First-principles data

Q: What does rev-vdW-DF2 give for one fluorine atom incorporated on the titanium sublattice of C54-type TiSi$_{2}$ at 1.0 Å below the silicon-terminated (111) face (axes a < b < c, F relaxes off the site) (remark: the clean surface is partly reconstructed)?
A: The perpendicular height of fluorine measured from the outermost atoms of the clean surface is 0.86 Å, the F off-centering distance is 2.30 Å, the r(F–nearest Si) is 1.66 Å, the partial charge on F from Bader analysis is -0.88 e and the largest atomic displacement in the host lattice is 0.30 Å.